GaAs, Ir interstitial, charge +2, spin 1/2, about Cs symmetry, nucleus: As with 4 Ga at 2.45 to 2.46 Å, 6.19 Å from the atom with the most spin, mean of 2 alike by HSE06 (remark: the isotropic part lacks core polarization; in a test radical the isotropic part was over 25% off the all-electron value) -> isotropic part of the ⁷⁵As hyperfine interaction 35.2 MHz, b(⁷⁵As) (anisotropic hf term, A∥ = a + 2b) 6.56 MHz